Computed values

When cubic YP (100) on a rhombohedral MoS₂ (0001) substrate is calculated with r²SCAN+rVV10 with HSE06 band edges (remark: this method failed a lab check: a barrier's change between two metals on one substrate), the Schottky barrier to the conduction band is 0.30 eV and the Schottky barrier to the valence band is 1.11 eV. When orthorhombic Ru₅Si₃ (010) on an orthorhombic BiNbO₄ (100) substrate is calculated with r²SCAN+rVV10 with HSE06 band edges (remark: this method failed a lab check: a barrier's change between two metals on one substrate), the Schottky barrier to the conduction band is 0.93 eV and the Schottky barrier to the valence band is 3.22 eV. When GaP/GaAs0.625P0.375 on GaP(001) is calculated with HSE06+SOC, the conduction band discontinuity ΔEc (positive if higher in GaAs₀.₆₂₅P₀.₃₇₅) is -0.016 eV, the valence band discontinuity ΔEv (positive if higher in GaP) is -0.484 eV, the calculated band gap of GaP is 2.218 eV and the calculated band gap of GaAs₀.₆₂₅P₀.₃₇₅ is 1.718 eV. When CuZn (110) on a TiO2-terminated SrTiO₃ (001) substrate is calculated with r²SCAN+rVV10 with HSE06 band edges, the Schottky barrier to the conduction band is 0.39 eV. We ran r²SCAN+rVV10 on hexagonal Mg (0001) on cubic FeNi₃ (111) and found that its interfacial work of separation is 2.74 J m⁻², its shortest interfacial contact distance is 2.47 angstrom and its junction contact potential is -1.25 eV. We ran r²SCAN on ZrSi₂(010)/Si(001) interface with Sb substituted for Si (1.69×10¹⁴ per cm²) (remark: an idealized interface; this method failed its lab check) and found that its ΔΦBn (doped − undoped) is -0.04 eV. When tetragonal SrWO₄ (101) deposited on scheelite HfGeO₄ (001) is calculated with r²SCAN+rVV10 with HSE06 band edges, the valence band discontinuity ΔEv (positive if higher in SrWO₄) is 1.01 eV and the conduction band discontinuity ΔEc (positive if higher in SrWO₄) is 0.72 eV. When the Ni₂B/Si (001) interface is calculated with r²SCAN with HSE06 band edges (remark: this method failed its lab check), the Schottky barrier to the conduction band is 0.55 eV and the Schottky barrier to the valence band is 0.57 eV. When amorphous Ta₀.₆Al₀.₄O₁.₈N₀.₂ deposited on GaN is calculated with dielectric-dependent PBE0 (remark: a learned potential made the glass), the calculated band-gap energy of the gate insulator is 5.457 eV. When monoclinic CuAl (001) on tetragonal Sr₂ZnN₂ (001) is calculated with r²SCAN+rVV10 (remark: this method failed a lab check: work of separation), the interfacial work of separation is 1.52 J m⁻². We ran r²SCAN on amorphous Ga₀.₇La₀.₃O₁.₅ deposited on ML WS₂ (remark: a learned potential made the glass; this method failed its lab check) and found that its gate dielectric density is 5.318 g/cm^3 and its ε∞ of the gate dielectric is 3.570. We ran r²SCAN on As_Ge or As_Si substitutional defect at the PtSi(110)/Si₀.₅Ge₀.₅(111) interface (1.25×10¹⁴ per cm²) (remark: a nearly equal site gives another shift; a lone dopant may differ; an idealized interface; this method failed its lab check) and found that its E_rel (Ge site, Si₀.₅Ge₀.₅ interior, main interface site = 0) is 0.88 eV, its E_rel (Si site, Si₀.₅Ge₀.₅ interior, main interface site = 0) is 0.93 eV, its energy change on moving the dopant from the main interface site to the Ge site in the sixth atomic layer on the Si₀.₅Ge₀.₅ side is 0.65 eV, its E(Ge site, Si₀.₅Ge₀.₅ atomic layer 3) − E(main interface site) is 0.33 eV, its relative energy E_rel at the silicon site in the 1st atomic plane of Si₀.₅Ge₀.₅ (main interface site taken as zero) is 0.02 eV and its relative energy E_rel at the germanium site in the 1st atomic plane of Si₀.₅Ge₀.₅ (main interface site taken as zero) is 0.00 eV. When orthorhombic PbCl₂ (100) on cubic BaSe (100) is calculated with r²SCAN+rVV10, the interfacial work of separation is 0.56 J m⁻², the shortest interfacial contact distance is 2.95 angstrom and the interface dipole potential is 2.43 eV. When H-phase Ti₂AlN (0001) on a rhombohedral CaCN₂ (011̄2) substrate is calculated with r²SCAN+rVV10 with HSE06 band edges (remark: this method failed a lab check: a barrier's change between two metals on one substrate), the Schottky barrier to the conduction band is 1.68 eV and the Schottky barrier to the valence band is 3.17 eV. We ran HSE06 with r²SCAN's spin-orbit shift on WS₂/HgI₂ bilayer and found that its calculated band gap of HgI₂ is 2.560 eV and its calculated band gap of WS₂ is 2.044 eV. We ran r²SCAN with HSE06 band edges on the HfRh/F-terminated diamond (111) interface (remark: this method failed its lab check) and found that its Schottky barrier to the conduction band is 0.45 eV and its Schottky barrier to the valence band is 4.84 eV. When the Ga₀.₂₅Al₀.₇₅P–AlP₀.₆₈₇₅As₀.₃₁₂₅ heterointerface on GaP(001) is calculated with HSE06+SOC, the conduction band discontinuity ΔEc (positive if higher in AlP0.6875As0.3125) is -0.126 eV, the valence band discontinuity ΔEv (positive if higher in Ga0.25Al0.75P) is -0.138 eV, the calculated band gap of Ga0.25Al0.75P is 2.206 eV and the calculated band gap of AlP0.6875As0.3125 is 1.942 eV. We ran r²SCAN on the amorphous HfO₂–crystalline HfYN₂ interface, interfacial oxygen 4.5 nm⁻² (remark: a learned potential made the glass) and found that its separated-electrode WF is 4.642 eV. When monoclinic Ni₃Sn₄ (001) on cubic CdTe (110) is calculated with r²SCAN+rVV10 (remark: this method failed a lab check: work of separation), the interfacial work of separation is 0.73 J m⁻². We ran r²SCAN+rVV10 with HSE06 band edges on Pd (111) on a polar orthorhombic hafnia-type ZrO₂ (100) substrate and found that its Schottky barrier to the conduction band is 1.98 eV. When cubic ZrN (100) on cubic CdTe (100) is calculated with r²SCAN+rVV10, the shortest interfacial contact distance is 2.87 angstrom and the interface dipole potential is -1.88 eV. When TiSi(001)/Si(111) interface with N substituted for Si (1.95×10¹⁴ per cm²) is calculated with r²SCAN (remark: another sort of site lies lower; the contact is strongly strained; a lone dopant may differ; an idealized interface; this method failed its lab check), the E(impurity at interface) − E(impurity in bulk Si) is -1.81 eV, the energy of segregation to the interface from within TiSi is -1.20 eV and the site energy inside TiSi with respect to that inside Si is -0.61 eV. We ran r²SCAN+rVV10 with HSE06 band edges on Sb (0001) on a Ti-terminated PbTiO₃ (100) substrate and found that its Schottky barrier to the conduction band is 1.73 eV. We ran r²SCAN on the Au₂Ga/diamond (001) interface and found that its interfacial energy per unit area (γ_int) is 3.90 J m⁻². When TiN(001) on BaO-ended BaTiO3(001) (cubic perovskite structure) is calculated with r²SCAN+rVV10 (remark: the interface didn't stay intact), the interfacial distance is 2.30 angstrom. When tetragonal MoSi₂ (110) on trigonal NiTe₂ (0001) is calculated with r²SCAN+rVV10, the interfacial work of separation is 1.33 J m⁻², the shortest interfacial contact distance is 2.72 angstrom and the junction contact potential is -0.55 eV. When cubic TaIr₃ (111) on a hexagonal BaNiO₃ (101̄0) substrate is calculated with r²SCAN+rVV10 with HSE06 band edges (remark: this method failed a lab check: a barrier's change between two metals on one substrate), the Schottky barrier to the conduction band is 0.76 eV and the Schottky barrier to the valence band is 2.43 eV. When amorphous Nd₀.₅Zr₀.₅O₁.₅N₀.₁₇ deposited on GaN is calculated with r²SCAN with hybrid band edges (remark: a learned potential made the glass; this method failed a lab check: barrier for electrons; 4f levels left out), the conduction band discontinuity ΔEc (positive if higher in Nd₀.₅Zr₀.₅O₁.₅N₀.₁₇) is 1.546 eV. We ran r²SCAN with HSE06 band edges on the amorphous ZrO₂–crystalline Pt₃Al interface, interfacial oxygen 7 nm⁻² (remark: a learned potential made the glass; doubtful) and found that its Schottky barrier to the valence band is 2.207 eV. We ran r²SCAN+rVV10 with HSE06 band edges on Fm-3m RbBr(100) on F-43m GaP(100) and found that its valence band discontinuity ΔEv (positive if higher in RbBr) is -2.39 eV and its conduction band discontinuity ΔEc (positive if higher in RbBr) is 0.76 eV. We ran r²SCAN on the CaAl₂/β-Ga₂O₃ (100) interface and found that its interfacial energy per unit area (γ_int) is -2.92 J m⁻². We ran r²SCAN+rVV10 on bcc Cs (110) on cubic LaAlO₃ (110) and found that its shortest interfacial contact distance is 2.85 angstrom and its interface dipole potential is -0.65 eV.